First-principles data

[HSE06] L21 ScPd₂Al: average DOS within approximately ±0.2 eV of the Fermi level = 0.380 states/eV per atom, Fermi velocity averaged over the Fermi surface = 8.091 10⁵ m/s
[r2SCAN+D3(BJ)] Cu3 O5 Sr2 (Cmmm), (100)-oriented surface, 5.8 Å thick layer: average DOS within approximately ±0.2 eV of the Fermi level = 0.280 states/eV per atom
[PBEsol] LaFeSi2 (Cmcm), (001) surface, 8.0 Å film: average DOS within approximately ±0.2 eV of the Fermi level = 0.770 states/eV per atom, near-EF spin polarization = -38.94 %, largest atomic spin magnetic moment = 1.682 Bohr magnetons
[r2SCAN+SOC] RuGeSi (P4/nmm), (001) surface, 21.5 Å film: average DOS within approximately ±0.2 eV of the Fermi level = 0.324 states/eV per atom